Simulation summary

We ran r2SCAN+rVV10 on the (101) surface of LaNi4Si2 (I4/mcm) (10.3 Å film) and found that its E_vac − EF is 3.42 eV.

When the (001) surface of Sr3ZnIn (Cmcm) (11.3 Å film) is calculated with TM, the E_vac − EF is 2.91 eV.

When a Mg4AgGa5(101) slab (No. 123) (8.9 Å film) is calculated with HSE06 hybrid DFT, the E_vac − EF is 3.87 eV.

We ran HSE06 hybrid DFT on a Sc2ZrAl6(10-10) slab (No. 191) (6.6 Å film) and found that its E_vac − EF is 4.25 eV.

We ran HSE06 hybrid DFT on a LiCu2Si(110) slab (No. 225) (4.0 Å film) and found that its E_vac − EF is 3.49 eV.

We ran vdW-DF2 on a sheet of KOsOCl4 (C2/m) (1 layer) (remark: doubtful) and found that its E_vac − EF is 7.09 eV.

We ran HSE06 hybrid DFT on a (100) slab of La3GeN (about 10 Å thick (on the ordered crystal's own axes), with Lu for the outermost La) and found that its E_vac − EF is 2.31 eV.

We ran r2SCAN meta-GGA on an ordered Mg1.5Zn0.5In(110) slab (No. 123) (8.9 Å film) and found that its E_vac − EF is 3.94 eV.

When the (10-10) surface of YPd2Sn (P63/mmc) (3.9 Å film) is calculated with HISS, the E_vac − EF is 3.50 eV.

We ran DFT-LDA on the (010) surface of Sn5HgSe6 (C2/m) (6.3 Å film) and found that its E_vac − EF is 4.47 eV.

We ran GGA-PBEsol on a Ti5Co4Cu(101) slab (No. 123) (11.5 Å film) and found that its E_vac − EF is 4.21 eV.

We ran r2SCAN meta-GGA on a Rh3Co4(11-20) slab (No. 166) (5.2 Å film) and found that its E_vac − EF is 4.37 eV.

When a Hf3RhS6(11-20) slab (No. 148) (9.1 Å film) is calculated with r2SCAN meta-GGA, the E_vac − EF is 5.06 eV.

When a Mo4Rh5Zn(101) slab (No. 123) (5.4 Å film) is calculated with GGA-PBEsol, the E_vac − EF is 4.34 eV.

When the (010) surface of Ba3TcO6 (C2/m) (12.0 Å film) is calculated with r2SCAN meta-GGA, the E_vac − EF is 2.51 eV.

When the (110) surface of NbW5Mo4 (P4/mmm) (4.5 Å film) is calculated with r2SCAN+SOC, the E_vac − EF is 4.59 eV.